Within rev-vdW-DF2, the reaction H2* → 2 H* on Ru(0001) precovered with 2.9 tmm per nm² (1.02 nm² cell, tmm: trimethylenemethane) (remark: this method missed its lab check on clean surfaces' barriers; an adsorbed state may be short-lived) is found to have an activation energy (Ea) relative to the adsorbed reactant state of 0.03 eV.